[DFT-HSE06] Bi2MgPb [P4/mmm]: calculated band gap = 0.00 eV
[BEEF-vdW] Ga4HoY [F-43m], superlattice with a 1 + 1 repeat: V/N = 20.2 Å³ per atom
[DFT-PBEsol] Ca4CdPbSn [R3m], superlattice with a 1 + 1 repeat: V/N = 30.7 Å³ per atom
[DFT-PBEsol] CrNV [P31m], superlattice with a 1 + 1 repeat: E_f = -0.82 eV/atom
[PET-OMAD-S (machine-learned potential)] AgRhZr4 [Cmmm]: V/N = 19.5 Å³ per atom
[DFT-PBEsol] CoIrSi [P4/nmm]: E_f = -0.46 eV/atom
[SOGGA] HfTe2 [P6_3mc]: V/N = 28.3 Å³ per atom
[DFT-r2SCAN] Nb6AlSb [F4132], 2 + 2 superlattice: electronic density of states near the Fermi level (within about 0.4 eV) = 1.107 states/eV per atom
[DFT-HSE06] BrClCu2I2Na2 [P3m1], superlattice with a 1 + 1 repeat: E_f = -1.08 eV/atom
[DFT-HSE06] Br2ILa [P2_1/m]: E_f = -2.14 eV/atom
[DFT-PBEsol] BiK2S2SbTe2 [Pm], superlattice with a 3 + 3 repeat: CBM effective mass = 0.18 m0
[DFT-PBEsol] AgAuBaCuPt2 [Cccm], superlattice with a 1 + 1 repeat: electronic density of states near the Fermi level (within about 0.4 eV) = 0.409 states/eV per atom, VRH shear modulus G = 44.19 GPa, E_Hill = 117.2 GPa, highest phonon frequency at q = 0 for the cell used in the calculation = 213.9 cm⁻¹, VRH Poisson's ratio = 0.326, polycrystalline longitudinal elastic wave velocity vl = 3.659 km/s
[PET-OMat-S (machine-learned potential)] CSiSn [I-4m2]: VRH shear modulus G = 34.56 GPa, E_Hill = 92.67 GPa, C11 = 141.4 GPa, C12 = 52.27 GPa, C13 = 87.17 GPa, C33 = 151.3 GPa
[PET-OMAD-S (machine-learned potential)] IrPbSn [P4/nmm], superlattice with a 1 + 1 repeat: V/N = 22.6 Å³ per atom
[DFT-r2SCAN] AsPRu3 [P3m1], superlattice with a 3 + 3 repeat: E_f = -0.33 eV/atom
[DFT-PBEsol] YLu [P-6m2], 1 + 1 superlattice: V/N = 29.5 Å³ per atom
[DFT-PBEsol] IrMg2RuZn2 [Cm], superlattice with a 2 + 2 repeat: electronic density of states near the Fermi level (within about 0.4 eV) = 0.562 states/eV per atom, spin polarization ratio near the Fermi energy = -10.59 %, largest atomic spin magnetic moment = 0.487 Bohr magnetons
[SevenNet-l3i5 (machine-learned potential)] CoIr2PdSi2Ge2 [P1], 2 + 2 superlattice: V/N = 14.8 Å³ per atom
[DFT-HSE06] Cr2P [Fm-3m]: calculated band gap = 0.00 eV
[MS0] MoNbW6 [Pmmm], superlattice with a 1 + 1 repeat (remark: doubtful: it includes the strain energy of another functional's geometry): E_f = -0.04 eV/atom
[revTPSS] HfAuGeSi [P4/nmm]: E_f = -0.44 eV/atom
[HSE06+D3(BJ)] SSeTa [Cm]: V/N = 19.4 Å³ per atom
[DFT-PBEsol] MoPt2-type Pt2V: electronic density of states near the Fermi level (within about 0.4 eV) = 0.709 states/eV per atom, VRH shear modulus G = 133.1 GPa, E_Hill = 344.6 GPa, VRH Poisson's ratio = 0.294, polycrystalline longitudinal elastic wave velocity vl = 5.147 km/s, polycrystalline shear wave velocity = 2.780 km/s
[DFT (LDA)] Ga2SeTe, sheet, two monolayers stacked with a 180° twist, selenium over hollow sites (remark: doubtful): ionization potential = 5.02 eV
[MACE-MPA-0 (machine-learned potential)] GeHfO4 [I4_1/amd]: bulk modulus K = 199 GPa; vs experimental value: GeHfO4 (I41/a): bulk modulus = 242 GPa
[RPA@r²SCAN] NbIr3 [Pm-3m]: E_f = -0.67 eV/atom
[PET-OMAD-S (machine-learned potential)] Ca4Pt4ZnCd [Pmmm], 1 + 1 superlattice: bulk modulus K = 83 GPa
[PET-OMat-S (machine-learned potential)] WMoRuRh [P4/mmm], 4 + 4 superlattice: V/N = 14.9 Å³ per atom
[PET-OMat-S (machine-learned potential)] BrClIn2 [P4/mmm], superlattice with a 1 + 1 repeat: bulk modulus K = 16 GPa
[DFT-HSE06] Rb2SrCaP2 [P-4m2]: calculated band gap = 1.97 eV
[optB86b-vdW] VCrPt2 [P4/mmm], 1 + 1 superlattice: magnetization M = 0.16 μ_B/atom
[WC] AgNi [Cmmm]: magnetization M = 0.23 μ_B/atom